Simulation summary

SnSi4GeC6 [Cm] by GGA-PBEsol -> energy of mixing from SnSi5C6 and SnGe5C6 in the Cm structure 8.844 meV/atom
SnSi2Ge3C6 [Cm] by HSE06 (remark: doubtful: it includes the strain energy of another functional's geometry) -> energy of mixing from SnSi5C6 and SnGe5C6 in the Cm structure 9.219 meV/atom